Crystal; Space group; Theory; Remark; E_mix (ref. Zn2PtO4 and Sr2PtO4, both Cmmm) [meV/atom]
SrZnPtO4; #10; WC; doubtful: it includes the strain energy of another functional's geometry; -35.23